DFT results

| Crystal | Space group | Functional | Remark | Net moment [μB per atom] |
|---|---|---|---|---|
| Mg26PdSe27 | Fm-3m | B3LYP | the magnetic order is undecided | 0.04 |
| Zr$_2$AlGe | #11 | r2SCAN | - | 0.00 |
| Ni2TbSb2 | #129 | r2SCAN | 4f moments left out | 0.00 |
| FeCo$_{10}$B$_3$ | #225 | r2SCAN | - | 1.24 |
| Mg$_{16}$TeSe$_8$S$_7$ | #121 | r2SCANh | - | 0.00 |
| Ta$_2$Ir$_3$B$_5$ | #12 | r2SCAN | - | 0.00 |
| CeAgCd | #194 | r2SCAN | - | 0.00 |
| Mn16MoSi15O48 | P1 | r2SCAN+U | - | 0.10 |
| Ti$_5$Si$_2$Sb | #140 | PBEsol | - | 0.00 |
| natisite-type Na$_2$TiGeO$_5$ | - | r2SCAN | - | 0.00 |
| Pt$_2$Ge$_5$ | #15 | LDA | - | 0.00 |
| AgCdGaTe$_3$ | #122 | r2SCAN | - | 0.00 |
| Pd$_5$CdS | #123 | r2SCAN | - | 0.00 |
| KCuPdSe$_5$ | #11 | r2SCAN+rVV10 | - | 0.00 |
| LuTa$_3$O$_9$ | #11 | r2SCAN+rVV10 | - | 0.00 |
| Ti$_{16}$PtSi$_{31}$ | #5 | r2SCAN | - | 0.00 |